First-principles data

Compound	Space group	Case	Theory	Remark	Result
Y$_{3}$Fe$_{4}$Ga$_{4}$	I$\bar{4}$2m	neutral gallium vacancy, pure-element reservoirs, 33-atom supercell	HSE06	doubtful: it includes the strain energy of another functional's geometry	formation energy 1.29 eV
CsTbS$_{2}$	R$\bar{3}$m	(11$\bar{2}$0)-oriented surface, 6.1 Å thick film	PBEsol	-	ionization energy 3.11 eV
thortveitite-type In$_{2}$Ge$_{2}$O$_{7}$	C2/m	indium-site cobalt, substituted fraction x = 1/6	PBEsol	doubtful: the run may have ended in a false, metastable or unconverged electronic or spin state	net spin moment of the cell 4 μB; largest spin moment on one atom 2.896 μB
Cr$_{6}$PdRh	Pm$\bar{3}$	-	r2SCAN	-	density 8.828 g/cm³; mean distance to the nearest neighbour 2.246 Å; mean distance from Rh to its 12 nearest neighbours 2.541 Å; mean distance from Pd to its 12 nearest neighbours 2.617 Å
paratellurite (TeO$_{2}$)	-	(100)-oriented surface, 12.1 Å thick film	MACE-MPA-0 (machine-learned potential)	-	surface energy 0.37 J/m²
ordered AlAs$_{0.5}$Sb$_{0.5}$	P3m1	(11$\bar{2}$0)-oriented surface, 8.3 Å thick film	HSE12	doubtful: it includes the strain energy of another functional's geometry	surface energy 0.58 J/m²
Ag$_{3}$AsSe$_{4}$	P$\bar{4}$3m	selenium-site chlorine, substituted fraction x = 1/16	HSEsol	doubtful: the run may have ended in a false, metastable or unconverged electronic or spin state	density of states within about 0.4 eV of the Fermi level 0.268 states/eV per atom
RaMg$_{2}$S$_{3}$	Immm	(010)-oriented surface, 5.2 Å thick film	PBEsol	-	electron affinity 2.50 eV
Ru$_{2}$B$_{3}$	P6$_{3}$/mmc	ruthenium-site gold, substituted fraction x = 1/16	r2SCAN+SOC	doubtful: it includes the strain energy of another functional's geometry	substitution energy 4.07 eV
Ti$_{5}$TaAl$_{6}$	Cmmm	-	HISS	-	density of states within about 0.4 eV of the Fermi level 0.454 states/eV per atom
AlGeTe$_{3}$	P$\bar{3}$1m	-	r2SCAN-L	-	calculated smallest direct gap 1.454 eV
YB$_{4}$	P4/mbm	yttrium-site zirconium, substituted fraction x = 1/8	PBEsol	-	density of states within about 0.4 eV of the Fermi level 0.118 states/eV per atom